DFT results

BaAl2Ti2O8 (P-3), Si_Al, 1 in 4 by HLE16 => total spin moment m_s of the cell 1.001 μ_B, largest single-site spin moment (m_max) 0.903 μ_B
Na4FeO3 (Cc), neutral Fe_i, 48-atom cell by DFT (r2SCAN) => total spin moment m_s of the cell 26 μ_B, largest single-site spin moment (m_max) 3.464 μ_B
NaPbIrH6 (F-43m), Ni substituting for Ir, 1 in 4 by DFT (LDA) (remark: doubtful) => total spin moment m_s of the cell 0.407 μ_B, largest single-site spin moment (m_max) 0.119 μ_B
ordered RbMg0.5Zn0.5F3 (P4/mmm), neutral Va_Rb, 30-atom cell by DFT (r2SCAN) => total spin moment m_s of the cell 1 μ_B, largest single-site spin moment (m_max) 0.121 μ_B